Formula, Space group, System, Functional, Remark, Result
wurtzite AlN with B on 4.17% of the cation sites, -, "(0001) film at +3% biaxial strain, one quasi-random Al46B2N48 cell, single domain", DFT-LDA, the same calculation in r2SCAN+rVV10 missed its lab check, "effective piezoelectric coefficient d33,f of a clamped film along the film normal 8.20 pm/V"
fully passivated Ge(100)-2×1 with one OH on each dimer atom along one side of the row and one H on each along the other, -, "band of the Ge-O stretch of OH bonded to Ge (3 modes per cell) at the reacting site before the step O-H* + SiMe3(NMe2) → O-SiMe3* + HNMe2, lateral cell size 1.3 nm²", GGA-PBEsol, -, mean length of the bonds involved in the stretch 1.807 Å
gaseous SiF2(NH3), -, name: amminedifluorosilicon, ωB97M-V//ωB97X-D3(BJ), not checked against measurements; the ion is at best metastable; a dipole-bound anion wouldn't show in this basis, adiabatic electron affinity for forming the anion as weakly bound fragments -0.17 eV
La-substituted wurtzite Al0.67Sc0.33N (16.7% cation-site substitution), -, "(0001) layer biaxially strained by -2%, one quasi-random Al24Sc16La8N48 structure, one polar domain", r²SCAN, the same calculation in r2SCAN+rVV10 missed its lab check, "effective piezoelectric coefficient d33,f of a clamped film along the film normal 6.99 pm/V"
4H-carborundum, "P63mc, #186", interstitial Ag (Ag_i), r²SCAN, the spin is unsure; a lower state may be missing, "number of unpaired electrons in the +2 charge state 1; number of unpaired electrons in the +1 charge state 0.0; on-site magnetic moment of Ag in the +2 charge state, integrated over the PAW sphere 0.13 Bohr magnetons"
an isolated pair of neutral B and Hf atoms, -, "lowest electronic state found, relative to the separate atoms", scalar-relativistic LDA, "not checked against measurements; lacks spin-orbit coupling, which matters here", interaction potential at an internuclear distance of 0.7 Å 181.3 eV; interaction potential at an internuclear distance of 0.8 Å 106.5 eV; interaction potential at an internuclear distance of 0.9 Å 62.28 eV; interaction potential at an internuclear distance of 1 Å 36.31 eV; interaction potential at an internuclear distance of 1.1 Å 21.20 eV; interaction potential at an internuclear distance of 1.2 Å 12.09 eV
process NbBr3(g) + e⁻ → NbBr2(g) + Br⁺(g) + 2e⁻, -, -, CCSD(T)//ωB97X-D3(BJ), not checked against measurements, thermochemical threshold at 0 K 15.28 eV
the gas-phase reaction Ru(EtCp)(dmpd) + NH3 → Ru(dmpd)(NH2) + EtCpH, -, "dmpd: 2,4-dimethylpentadienyl", transition-state theory on CCSD(T)//PBE0-D3(BJ), not checked against measurements; the saddle lies below the separated products; the barrier from the reactants' complex may be much higher, decadic logarithm of the rate per molecule (s⁻¹) at T = 200 °C with 100 Pa of the co-reactant -19.3; decadic logarithm of the rate per molecule (s⁻¹) at T = 300 °C with 100 Pa of the co-reactant -15.6; decadic logarithm of the rate per molecule (s⁻¹) at T = 400 °C with 100 Pa of the co-reactant -13.0
gaseous Rh(O2CH), -, name: (formato)rhodium, B2GP-PLYP-D3(BJ)//ωB97X-D3(BJ), not checked against measurements; a ground state's spin is unsure, electron affinity E(optimized neutral) − E(optimized anion) 1.08 eV; first VDE of the corresponding monoanion 1.40 eV
gaseous ReO3Cl, -, name: chlorotrioxorhenium, B2GP-PLYP-D3(BJ)//ωB97X-D3(BJ), not checked against measurements, adiabatic IP 12.07 eV; EA (vertical) 1.12 eV; electron affinity E(optimized neutral) − E(optimized anion) 1.68 eV; first VDE of the corresponding monoanion 2.09 eV
amorphous SiO2 with 4.1×10¹⁴ OH/cm², -, "bis(cyclopentadienyl)dimethylhafnium adsorbed on a full inhibitor layer of trimethoxy(propyl)silane (bound by Si(nPr)(OMe)3 + H* → SiC5H13O2* + CH4O; 2.8 per nm²), less one molecule per cell,, lateral cell area: 1.45 nm²", transition-state theory on HSE06-D3(BJ)//r²SCAN+rVV10, not checked against measurements; one patch of a glass that a learned potential made; the slab has a lower form; with estimated vibrations, Arrhenius E_a for molecular desorption at 250 °C 0.72 eV; log10 of the molecular desorption rate constant in s⁻¹ at 150 °C 9.1; log10 of the molecular desorption rate constant in s⁻¹ at 250 °C 10.8; log10 of the molecular desorption rate constant in s⁻¹ at 350 °C 11.9
elementary step CH3C(O)CHC(CH2)O* + * → CH3CCHC(CH2)O* + O* on Mo(321), -, -, rev-vdW-DF2, this method missed its lab check, transition-state energy relative to the adsorbed reactant 0.65 eV
the gas-phase dissociation CH2FCH=CH2⁺ → C2H3⁺ + CH2F, -, parent molecule: 3-fluoropropene, ωB97M-V//ωB97X-D3(BJ), not checked against measurements, reaction energy for dissociation at 0 K 3.01 eV
β-Si3N4(0001) with 6.0 Si-H and 6.0 NH per nm², -, "band of the N-H stretch of NH bonded to two Si (9 modes per cell), lateral cell size 1.5 nm²", rev-vdW-DF2, -, mean length of the bonds involved in the stretch 1.022 Å
surface-hydroxylated α-Al2O3(0001) with bridge-bonded OH at an areal density of 15.3 nm⁻², -, "band of the O-H stretch of OH bonded to two Al (the lower in wavenumber of 2 such; one mode per cell) at the reacting site before the step O-H* + SiMe2(NMe2)2 → O-SiMe2(NMe2)* + HNMe2, lateral cell size 1.4 nm²", r²SCAN+rVV10, such values missed their lab check in r2SCAN+rVV10, harm. freq. 3806 1/cm; anharmonic frequency (Morse estimate) 3619 1/cm; harmonic wavenumber ν̃ of the deuterated analogue (D instead of H) 2769 1/cm
wurtzite-structure GaN containing 25 at.% magnesium and 25 at.% hafnium relative to total cations, -, "zero stress, single Ga24Mg12Hf12N48 SQS, lowest-energy unconstrained switching path found, 48 f.u. reversed", DFT-LDA, not checked against measurements, barrier height for polarization switching 67.1 meV per formula unit